Calculated properties

Formula	Space group	Case	experiment	Theory	Remark	Result
Heusler Ni2MnSn	Fm-3m	Sb substituting for Sn, 25% Sb	-	BLYP	-	density of states within about 0.4 eV of the Fermi energy 0.618 states/eV per atom; spin polarisation of the electronic states near the Fermi level -25.13 %; total spin magnetic moment of the cell 15.63 μ_B; max. atomic spin moment m_s 3.576 μ_B
TiNbC2	#123	neutral titanium-site vacancy, 32-atom cell, from the pure elements	-	PBEsol	-	E_f 6.91 eV
La2TiBiO6	#146	neutral hydrogen interstitial, 30-atom cell, from the pure elements	-	PET-OMat-S (machine-learned potential)	-	E_f -0.14 eV
ZrO2	-	(100) film, about 10 Å thick, with S for the outermost O	-	TPSS	-	ionization potential (IP) 6.66 eV
WC-type niobium mononitride	-	(11-20)-oriented surface, 13.3 Å film	-	r2SCAN	-	density of states within about 0.2 eV of the Fermi energy 0.365 states/eV per atom
tin(IV) sulfide	#227	(001)-oriented surface, 10.5 Å film	bulk SnS2 (2H, P-3m1): band gap = 2.2 eV (indirect)	PBE	-	theoretical band gap E_g 0.90 eV
w-aluminum nitride	-	neutral hydrogen interstitial, 48-atom cell	undoped AlN (hexagonal, P63mc): band gap = 6.0 eV	WC	-	theoretical largest gap near E_F 2.239 eV; theoretical energy gap between occupied and unoccupied states 0.983 eV
CdZnS2	#160	(11-20)-oriented surface, 3.9 Å film	-	PBEsol	-	surface formation energy 0.35 J/m2
MnP-type NiSi	Pnma	(001) surface, 5.6 Å film	NiSi (Pnma): work function = 4.84 eV (approximate value)	PBEsol	-	workfunction 4.37 eV
GeSi5N8	#6	neutral nitrogen-site vacancy (site 8 of 8), 28-atom cell	-	r2SCAN	-	theoretical energy gap between occupied and unoccupied states 0.000 eV
sodium bismuth sulfide	#43	-	-	PBEsol	-	atomic volume 23.0 Å^3/atom
ZrCuSiAs	#129	(100)-oriented surface, 5.5 Å film	-	LDA	-	surface formation energy 2.06 J/m2
CaBe2As2	#164	(11-20)-oriented surface, 7.7 Å film	-	PET-OMat-S+D3(BJ) (machine-learned potential)	-	surface formation energy 0.99 J/m2
ZnSiN2	R-3m	(11-20) surface, 8.5 Å film	-	PBEsol	-	surface formation energy 2.00 J/m2
TiGe3O8	#12	oxygen-site nitrogen (site 2 of 3), 12.5% N	-	PBEsol	doubtful	max. atomic spin moment m_s 0.310 μ_B
TaNb3O8	Cmmm	(010) surface, 7.0 Å film	-	RPBE	-	workfunction 3.81 eV
Mo2TeS3	#8	-	-	PET-OMat-S+D3(BJ) (machine-learned potential)	-	formation energy from the elements -0.82 eV/atom
LiSnNO	#29	-	-	PBE	-	theoretical band gap E_g 1.60 eV
hcp Gd	P63/mmc	(0001) surface, 5.8 Å film	-	PBE	doubtful	density of states within about 0.2 eV of the Fermi energy 2.965 states/eV per atom; spin polarisation of the electronic states near the Fermi level -36.38 %
CaGaGeH	#156	-	-	PBE	-	theoretical largest gap near E_F 0.494 eV; theoretical energy gap between occupied and unoccupied states 0.494 eV
wurtzite indium(III) nitride	#186	(10-10)-oriented surface, 12.3 Å film	-	PBE+D3(BJ)	doubtful: it includes the strain energy of another functional's geometry	surface formation energy 1.53 J/m2
GeBi2Te4	#166	sheet, 2 layers	-	rev-vdW-DF2	-	energy of cleavage 0.33 J/m2
Sn3PbSe2S2	P4/mmm	-	-	vdW-DF2	-	atomic volume 30.8 Å^3/atom
ZrCoNiSi2	#119	(100)-oriented surface, 3.7 Å film	-	MACE-MPA-0 (machine-learned potential)	-	surface formation energy 2.11 J/m2
GeSiO4	#20	oxygen-site nitrogen (site 1 of 2), 1 in 16	-	WC	doubtful: it includes the strain energy of another functional's geometry	substitutional energy 4.55 eV
skippenite (Bi2Se2Te)	R-3m	-	formation enthalpy = -128 kJ/mol	r2SCAN+D4	doubtful: it includes the strain energy of another functional's geometry	formation energy from the elements -0.35 eV/atom
VTaC2	P4/mmm	(110) surface, 6.5 Å film	-	PBE	-	workfunction 3.76 eV
copper indium telluride	#122	(110)-oriented surface, 8.9 Å film	-	HSE03	-	EA 3.93 eV
chromium niobate	#119	(100)-oriented surface, 3.9 Å film	-	AM05	-	ionization potential (IP) 4.93 eV
NiRu	#166	(11-20)-oriented surface, 3.9 Å film	-	PBE	-	workfunction 4.52 eV
Ni2GaAs	#31	-	-	r2SCAN	-	atomic volume 13.4 Å^3/atom
LiNbF6	R-3	neutral Li vacancy, 32-atom cell	-	LAK	-	theoretical largest gap near E_F 5.799 eV; theoretical energy gap between occupied and unoccupied states 0.000 eV